First-principles data

CuNiMg₆ (Amm2, orthorhombic) by r2SCAN -> N(EF) 0.37 per eV per atom
YBaF₅ (P4/mmm, tetragonal) by r2SCAN -> minimum Y–F interatomic distance 2.29 angstrom, minimum Ba–F interatomic distance 2.73 angstrom
Zn₈AgCu₄ (I4/mmm, tetragonal) by r2SCAN -> width of the hyperbolic region 0.00 eV, ⟨ε2^inter⟩ (800–2500 nm) 57
Pd4Cu3Au2 (C2/m) by r2SCAN -> imaginary part of the interband dielectric function at 0.5 eV 45, imaginary part of the interband dielectric function at 0.75 eV 41, imaginary part of the interband dielectric function at 1 eV 46, imaginary part of the interband dielectric function at 1.25 eV 32, imaginary part of the interband dielectric function at 1.5 eV 24, imaginary part of the interband dielectric function at 2 eV 17
RuMgNd₂O₆ (P2₁/c, monoclinic) by r2SCAN -> Vzz at the Mg nucleus 0.34 ×10²¹ V/m², Mg-site field-gradient asymmetry parameter 0.91, magnitude of CQ(Mg) 1.66 MHz, highest zero-field quadrupole resonance frequency of the Mg nuclei 0.445 MHz, Vzz at the Ru nucleus 17.4 ×10²¹ V/m², Ru-site field-gradient asymmetry parameter 0.56
ZnErCsSe₃ (Cmcm, orthorhombic) by r2SCAN+rVV10 -> energy separation ΔE to the next valence band 0.07 eV
Sr5Ru4O15 (P-3c1) by r2SCAN -> effective mass of electrons in the (001) plane 4.3 m0
La4BiTe2S (P2/m) by r2SCAN+rVV10 -> density of states at the Fermi energy including spin-orbit interaction 0.50 per eV per atom